amorphous Ga-Zn oxide (Ga:Zn = 5:1), Ga atom (bonded to 5 O; to 4 O without the defect; 3.10 Å from the defect) at an O vacancy with one H 2.9 Å away (charge -1; as H on metal; the missing O was bonded to 3 Ga; the metals nearest to the vacant site are Ga at 1.6 Å, Ga at 1.6 Å, Ga at 2.1 Å, Ga at 3.4 Å and Ga at 3.4 Å) / HSE06 on r2SCAN geometries (remark: such values missed their lab check; a learned potential made the glass; metals trap two of the electrons) / quadrupole coupling C_Q of ⁷¹Ga -13.6 MHz
amorphous In-Ga oxide (In:Ga = 1:5), Ga atom (bonded to 3 O and 1 H; to 4 O without the defect; 1.79 Å from the defect) at an O vacancy holding two H (charge +2; as one H on metal and a hydroxyl; the missing O was bonded to 1 In and 2 Ga; nearest metals Ga at 1.8 Å, Ga at 1.9 Å, In at 2.5 Å, Ga at 3.2 Å and Ga at 3.6 Å) / HSE06 on r2SCAN geometries (remark: such values missed their lab check; a learned potential made the glass) / quadrupole coupling C_Q of ⁷¹Ga 45.9 MHz